Computed values

Calculations on rhombohedral Pb2SnTiO6 in R3m (+0.8% uniaxial strain along [0001]) with GGA-PBE yield an average lateral strain of -0.144 %.
Calculations on rock-salt TiN in Fm-3m (+1.5% biaxial strain in the (001) plane) with AM05 yield a lowest ω_opt(Γ) (< 0 if imaginary) of 487.8 cm^-1.
Calculations on W4S3Se5 in P3m1 (+1% biaxial strain in the (0001) plane) with revTPSS yield a hole effective mass (harmonic mean over directions) of 0.765 m_0.
Calculations on inverse spinel magnesium orthostannate in Imma with r²SCAN (remark: doubtful) yield a hole effective mass (harmonic mean over directions) of 2.103 m_0.
Calculations on β-molybdenum disilicide in P6222 (+2.4% biaxial strain in the (0001) plane) with GGA-PBEsol yield a strain energy of 19.00 meV/atom and a direction-averaged in-plane stress σip (positive for tension) of 9.198 GPa.
Calculations on V2RuCoSi2 in R-3m (-1% biaxial strain in the (0001) plane) with GGA-PBEsol yield a volume of 14.1 Å3/atom.
Calculations on monoclinic Al8As7Sb in Pm with vdW-DF-C09 (remark: doubtful: it includes the strain energy of another functional's geometry) yield a formation enthalpy of -0.42 eV/atom.
Calculations on orthorhombic Ni2InBi in Immm with GGA-PBEsol yield a density of states N(E) averaged over approximately EF ± 0.2 eV of 0.652 states/eV per atom and an avg. Fermi velocity vF of 5.227 10⁵ m/s.
With DFT-LDA, we obtain for hexagonal tin carbide in P63mc (+4.5% shear strain between [1-100] and [11-20]) a computed band gap of 0.86 eV.
Calculations on YScO3 in R-3c with GGA-PBEsol yield a volume of 12.3 Å3/atom.
Calculations on monoclinic TaNb2Se6 in C2/m (+3% biaxial strain in the (001) plane) with PBE+D3(BJ) yield a unit-cell edge length a of 18.43 Å, a b of 3.533 Å, a c lattice constant of 6.021 Å, a D_calc of 7.120 g/cm^3, a mean nearest-neighbour distance of 2.586 Å and a distance from niobium to the closest atom in its first coordination shell of 2.568 Å.
Calculations on AsNbO4 in Pna21 (+2.4% uniaxial strain along [001], other dimensions held) with GGA-PBEsol yield a mean nearest-neighbour distance of 1.858 Å, a distance from niobium to the closest atom in its first coordination shell of 1.848 Å and a d_max from Nb to its first coordination shell of 2.266 Å.
With GGA-PBE, we obtain for Cu2PbO2 in C2/c (-2.25% biaxial strain in the (010) plane, other dimensions held) an electron effective mass m* of 0.40 m_0.
With r²SCAN, we obtain for cubic RuNiAgAl in F-43m a computed band gap of 0.00 eV.
With DFT-LDA, we obtain for monoclinic Ta3W4Ag in Pm (at 5 GPa) a density of states N(E) averaged over approximately EF ± 0.2 eV of 0.671 states/eV per atom.
With vdW-DF-cx, we obtain for rhombohedral ScAlN2 in R-3m a formation enthalpy of -1.96 eV/atom.
Calculations on SnCdTe2 in P-6m2 (on the lattice of SnZnTe2) with PBE+D3(BJ) yield a density of states N(E) averaged over approximately EF ± 0.2 eV of 0.475 states/eV per atom.
Calculations on hexagonal HfMoP in P-62m with GGA-PBEsol yield a D_calc of 11.05 g/cm^3, a mean nearest-neighbour distance of 2.551 Å, a unit-cell edge length a of 6.858 Å, a c lattice constant of 3.381 Å and a mean distance d_avg of the 11 nearest atoms from the Hf site of 2.830 Å.
With GGA-PBEsol, we obtain for rhombohedral antimony in R-3m (+2% biaxial strain in the (0001) plane) a lowest ω_opt(Γ) (< 0 if imaginary) of 70.06 cm^-1.
Calculations on tetragonal Pb2TiZrO6 in P4/mmm with SevenNet-0 (machine-learned potential) yield an elastic stiffness c44 of 65.61 GPa.
With DFT-LDA, we obtain for orthorhombic Hf3TiO8 in Amm2 (remark: doubtful) an electron effective mass m* of 1.32 m_0.
Calculations on Sn3Ge5C2 in Imm2 (+1.5% biaxial strain in the (001) plane) with GGA-PBE yield a computed band gap of 0.00 eV.
Calculations on CuAlO2 in P4mm (on the lattice of CuGaO2) with PBE+D3(BJ) yield a density of states N(E) averaged over approximately EF ± 0.2 eV of 0.333 states/eV per atom and an avg. Fermi velocity vF of 4.920 10⁵ m/s.
Calculations on trigonal TaMoS4 in P-3m1 with r²SCAN+D3(BJ) yield a D_calc of 6.005 g/cm^3, a mean nearest-neighbour distance of 2.434 Å, a unit-cell edge length a of 3.248 Å, a c lattice constant of 24.52 Å and a mean distance d_avg of the 6 nearest atoms from the Mo site of 2.419 Å.